Simulation summary

Task: estimate the r2SCAN result for yavapaiite-type SrGeP2O8 [C2/m] (-1% uniaxial deformation along [010]).
Answer: lowest optical-branch frequency at the BZ center (negative for an imaginary mode) 60.96 cm-1, one-third of the trace of the high-frequency dielectric tensor 2.797 and polarization-averaged long-wavelength refractive index 1.672

Q: What does HSE06 give for Cs4 Cu1 O2 Rb1 Te1 [P4/mmm] (+3.38% shear deformation between [110] and [001])?
A: The lowest optical-branch frequency at the BZ center (negative for an imaginary mode) is 29.72 cm-1.

Q: What does HSE06 give for Ga2 La1 Zn1 [R-3m]?
A: The lowest optical-branch frequency at the BZ center (negative for an imaginary mode) is 74.33 cm-1.

Task: estimate the PBEsol result for Cs1 Li1 S1 [P4/nmm].
Answer: lowest optical-branch frequency at the BZ center (negative for an imaginary mode) 60.51 cm-1, one-third of the trace of the high-frequency dielectric tensor 4.364, polarization-averaged long-wavelength refractive index 2.089 and optical birefringence (extraordinary minus ordinary) -0.058

Task: estimate the PBEsol result for Cu2 La1 Lu1 O2 Se2 [P4mm] (under biaxial strain of +2% in the (100) plane).
Answer: lowest optical-branch frequency at the BZ center (negative for an imaginary mode) 43.71 cm-1

Task: estimate the r2SCAN result for L21 Co2FeSi.
Answer: lowest optical-branch frequency at the BZ center (negative for an imaginary mode) 265.2 cm-1

Task: estimate the PET-MAD-S 1.6 (machine-learned potential) result for Au1 Ba1 In3 [I4mm] (+2% biaxial strain in (110), no Poisson relaxation).
Answer: lowest optical-branch frequency at the BZ center (negative for an imaginary mode) 45.00 cm-1

Q: What does MACE-MPA-0 (machine-learned potential) give for MoGaB4 [P6/mmm]?
A: The lowest optical-branch frequency at the BZ center (negative for an imaginary mode) is 54.41 cm-1.